When CaMg5Cu2 [Immm] is calculated with DFT-r2SCAN, the density of states within about 0.2 eV of the Fermi level is 0.447 states/eV per atom. We ran DFT-PBEsol on the point defect V_Bi^{0} in rhombohedral BiAuCa [R-3m] (24-atom cell) and found that its density of states within about 0.4 eV of the Fermi level is 0.217 states/eV per atom. We ran DFT (LDA) on tetragonal PtRu4Sc5 [P4/mmm] and found that its density of states within about 0.2 eV of the Fermi level is 0.671 states/eV per atom. We ran r2SCAN+D3(BJ) on the point defect Ir_Pt in rhombohedral Pt3RhCa2 [R-3m] (1 in 12) and found that its substitution energy is 0.7 eV.